DFT results

With HSE06, we obtain for Rh5Al3 (Cmmm) a density of states within about 0.2 eV of the Fermi level of 0.322 states/eV per atom. With r2SCAN, we obtain for Ti₃Rh₂Cu₂Al (Pmm2) (+0.8% biaxial strain in the (001) plane) a density of states within about 0.2 eV of the Fermi level of 0.840 states/eV per atom, an energy relative to the unstrained cell of 0.244 meV/atom and a mean in-plane stress, positive in tension of 0.656 GPa. Calculations on Lu₂Ni₃MnGe₄ (P4̄m2) with LDA yield a density of states within about 0.2 eV of the Fermi level of 0.533 states/eV per atom, a spin polarisation near the Fermi level of -4.20 % and a largest spin moment on one atom of 1.671 μB. With r2SCAN, we obtain for Pt₆GaGe (I4̄2m) (-1.6% biaxial strain in the (001) plane) a density of states within about 0.2 eV of the Fermi level of 0.554 states/eV per atom, an energy relative to the unstrained cell of 5.611 meV/atom and a mean in-plane stress, positive in tension of -3.829 GPa. With BEEF-vdW, we obtain for Ag2AuSbTe4 (I-42m) a density of states within about 0.2 eV of the Fermi level of 0.402 states/eV per atom. With HSEsol, we obtain for WGa₈ (I4/mmm) a density of states within about 0.2 eV of the Fermi level of 0.392 states/eV per atom. With HSE06, we obtain for Ti3Sn (Pm-3m) (+2.25% shear strain between [110] and [001]) a density of states within about 0.2 eV of the Fermi level of 0.841 states/eV per atom, an energy relative to the unstrained cell of 3.000 meV/atom and a shear stress of 2.362 GPa. With BEEF-vdW, we obtain for Mo₅Ni₂ (C2/m) a density of states within about 0.2 eV of the Fermi level of 0.836 states/eV per atom.